Within r²SCAN+rVV10, C14H11ClN2OS in P-1 is found to have a shortest C–Cl bond length of 1.74 Å.
Within r²SCAN+rVV10, CsIn2Br3 in Pmc21 is found to have a shortest In–Br bond length of 2.85 Å and a shortest Cs–Br bond length of 3.58 Å.
CaFe5(O2)(PO4)5 in P-1 was studied in r²SCAN+U, where its nearest-neighbour O–O distance equals 1.41 Å, its shortest P–O bond length equals 1.51 Å, its shortest Fe–O bond length equals 1.88 Å and its shortest Ca–O bond length equals 2.31 Å.
FrVS3 in P-1 was studied in r²SCAN+rVV10, where its nearest-neighbour S–S distance equals 2.13 Å, its shortest V–S bond length equals 2.20 Å and its shortest Fr–S bond length equals 3.42 Å.